Q: What does LDA give for CaBi2O6 (P-31m) (remark: doubtful)?
A: The directional harmonic mean hole mass ⟨1/m_h*⟩⁻¹ is 3.173 m0.

Q: What does PBEsol give for the point defect Al_{Fe} in iron gallium silicide (Fe2GaSi) (P4/mmm) (substitution level 1/16)?
A: The substitutional energy is 1.3 eV.

Q: What does rSCAN give for the point defect V_{Mo}[0] in Ta-W-Mo compound Ta2WMo (F-43m) (32-atom supercell, referenced to the pure elements) (remark: doubtful: it includes the strain energy of another functional's geometry)?
A: The E_f is 4.5 eV.

Q: What does PBEsol give for the Nb-Ni-Sn compound NbNiSn (F-43m)?
A: The cell volume per atom is 17 Å^3/atom.

Task: estimate the r2SCAN result for the point defect I_{Se} in hafnium selenide (Hf5Se4) (I4/m) (substitution level 1/12).
Answer: D(E) averaged from about 0.4 eV below to about 0.4 eV above E_F 0.443 states/eV per atom

Task: estimate the HSE06 result for the Ta-V-Mn compound Ta4VMn5 (P4/mmm).
Answer: D(E) averaged from about 0.2 eV below to about 0.2 eV above E_F 0.182 states/eV per atom

Task: estimate the r2SCAN result for the point defect Ca_{Mg} in MgCN2 (R-3m) (substitution level 1/16).
Answer: substitutional energy -0.7 eV

Q: What does HSE06+D3 give for an atomically thin sheet of YHBrI (P-3m1) (thickness of 2 layers)?
A: The calculated band gap is 4.2 eV.

Q: What does r²SCAN+D3(BJ)-ATM give for the point defect Ti_{P}[0] in titanium phosphide (Ti5P3) (P6_3/mcm) (32-atom cell, P-rich growth conditions)?
A: The E_f is 5.9 eV.

Task: estimate the r2SCAN result for the point defect Li_{Ni} (next to 12 Ni) in Ni-Fe compound Ni3Fe (P4/mmm) (substitution level 1/24).
Answer: D(E) averaged from about 0.4 eV below to about 0.4 eV above E_F 0.845 states/eV per atom, degree of spin polarisation around E_F -66.67 %, total spin magnetic moment of the cell 38.45 Bohr magnetons and maximum site-projected spin moment 2.984 Bohr magnetons

Q: What does PBEsol give for a (100) slab of indium gallium aluminum telluride (In2GaAlTe4) (I-42m) (8.3 Å thick layer)?
A: The calculated E_g^dir is 0.556 eV.

Q: What does r2SCAN give for the point defect Hg_{Au} in Au2ZnAt4 (P-42m) (substitution level 1/8)?
A: The substitutional energy is 0.1 eV.